{"formula": "pristine ZrN(100)", "case": "ordered monolayer of the amine C6H7N (R-NH2 → RNH2*, R = phenyl), 4.77 molecules per nm², 2 per cell", "xc": "optB88-vdW on rev-vdW-DF2 geometries", "remark": "this kind of calculation missed its lab check; such changes were mostly too negative; noisy by about 0.05 eV; its size may be too small, as electrons may leak into the layer", "work function difference (coated minus uncoated) [eV]": -0.79}
{"formula": "amorphous SiO2 with 2.1 OSiMe3 and 2.1 OH per nm²", "case": "C atom (in C6H10; bonded to 2 H and 2 C; one of 2 alike) of reacted 3-hexyne (turned into C7H13 (with CH3 from the slab, on Si)), coverage 0.69 per nm²", "xc": "r2SCAN ΔSCF on r2SCAN+rVV10 geometries", "remark": "not checked against measurements; one small patch, and a learned potential made the glass; the surface is metastable, as it has a lower form; other products may be lower", "core-level C 1s binding-energy shift (relative to C bonded to 2 H and 2 C in gaseous hexyne) [eV]": -1.72, "initial-state part of the C 1s shift (relative to C bonded to 2 H and 2 C in gaseous hexyne) [eV]": -0.74, "final-state (screening) part of the C 1s shift (relative to C bonded to 2 H and 2 C in gaseous hexyne) [eV]": -0.98}
{"formula": "a shorted capacitor of polar (Pca21) Hf0.5Zr0.5O2 (001) between Ti-ended TiN(111) electrodes", "case": "8 cation planes thick, ordered alloy, rock-salt TiN strained to fit the film, single domain, polarization counted from cubic fluorite, with Si in place of all the outermost cations at its top interface, polarized away from the top interface", "xc": "RPBE on r2SCAN+rVV10 geometries", "remark": "the same calculation in HSE06 missed its lab check; an interface reacted; the film became distorted at an interface", "Schottky barrier for electrons ΦBn (P away from the contact) [eV]": 1.41, "Φn (P pointing toward the interface) [eV]": 0.25, "Φp (P pointing away from the interface) [eV]": 2.75, "hole SBH at the interface on the head side of the polarization vector [eV]": 3.90}
{"formula": "4H-SiC (P63mc) doped with titanium to 3.0×10²¹ cm⁻³ (6.25% of the carbon sites)", "case": "periodic array of neutral dopants, site beside 4 Si (quasi-cubic), at the undoped r2SCAN lattice, site symmetry m, no spin-orbit coupling", "xc": "LAK on r2SCAN geometries", "remark": "not checked against measurements; the structure may be peculiar to so small a cell", "number of free carriers per dopant atom in the host bands": 0.00}
{"formula": "amorphous In-Ga-Zn oxide (In:Ga:Zn = 1:2:1)", "case": "O atom (bonded to 2 In and 1 Ga at 1.84 to 2.13 Å), defect-free, quenched sample 6", "xc": "r2SCAN with semicore states", "remark": "such values missed their lab check; a learned potential made the glass", "¹⁷O C_Q [MHz]": 5.89}
{"formula": "bond scission in IrCl(CO)3* to give IrCl(CO)2* and CO* on Ir(111) with a pre-existing CH3 adlayer of density 5.8 nm⁻²", "case": "1.03 nm² cell", "xc": "harmonic transition-state theory on RPBE//rev-vdW-DF2", "remark": "the saddle has no imaginary mode on a rigid slab; the layer rearranges into a higher form than its reference, and a lower one may exist; may be too fast, as any rise to the separated fragments isn't counted", "log₁₀ of the reaction probability per gas-surface collision at 300 °C, without blocking by the layer": -12.4}
{"formula": "amorphous Hf2Si2O5N2", "case": "reaction Hf-O + NH3 → Hf-NH2 + H-O of one molecule with one Hf-O bond, at the bond with the lowest transition state found", "xc": "r2SCAN on r2SCAN+rVV10 geometries", "remark": "barely checked against measurements; a learned potential made the glass; probably about 0.2 eV too low, to judge by coupled cluster on molecules; the search is unsure in glasses with a metal; includes the molecule's move from another atom, where it may react more easily", "reaction barrier measured from the molecule's most stable state beside the bond [eV]": 0.32}
{"formula": "amorphous InGaZnO_x (In/Ga/Zn molar ratio 2/3/1)", "case": "O atom (neighbours Ga at 1.92 Å (which has 4 O), Ga at 2.15 Å (5 O), In at 2.17 Å (5 O), In at 2.26 Å (6 O)), defect-free, quenched sample 7, 1 eV broadening, energy scale calibrated to ZnO's measured peak", "xc": "r2SCAN with a full core hole", "remark": "such values missed their lab check; a learned potential made the glass", "rising-edge energy at 0.25 Mb in the O K-edge absorption spectrum [eV]": 532.09, "O K-edge XAS centroid (528–548 eV) [eV]": 538.60, "E_peak (O K-edge XAS, peak 1 of 4) [eV]": 533.5, "E_peak (O K-edge XAS, 2nd of 4 peaks) [eV]": 537.9, "oxygen K-edge NEXAFS peak position (3rd peak out of 4) [eV]": 541.8, "energy of the 4th of 4 peaks in the oxygen K-edge X-ray absorption spectrum [eV]": 546.4}